Task: estimate the transition-state theory on rev-vdW-DF2//r2SCAN+rVV10 result for the reaction Hf(MeCp)2Me2 → C14H19Hf* + H* (by C-H scission; Hf(MeCp)2Me2 = dimethylbis(methylcyclopentadienyl)hafnium) at a full inhibitor layer of aniline (bound by aniline → C6H6N* + ½ H2; 1.9 per nm²) on bare ruthenium(0001) (A = 1.57 nm², P = 10 Pa) (remark: not checked against measurements; with estimated vibrations).
Answer: activation energy for reaction out of the adsorbed state from the Arrhenius equation at 250 °C 0.10 eV, log10 of the rate constant from the adsorbed state in s⁻¹ at 250 °C 10.3, common logarithm of the rate coefficient for the reverse process (per second) at 250 °C 6.6 and base-10 logarithm of the reactive sticking coefficient, 250 °C -1.2

Q: What does transition-state theory on optB88-vdW//r2SCAN+rVV10 give for the reaction HfCl4 → HfCl3* + Cl* at a full inhibitor layer of 1-hexene (bound by BuCHCH2 → C6H11* + ½ H2; 3.4 per nm²), less one molecule per cell, on bare tungsten(110) (A = 1.48 nm², P = 10 Pa) (remark: not checked against measurements; from a constrained structure, not a true saddle; the inhibitors move aside, over an unknown barrier; the top may be a constrained point on the way into the layer; with estimated vibrations)?
A: The activation energy for reaction out of the adsorbed state from the Arrhenius equation at 250 °C is 0.22 eV.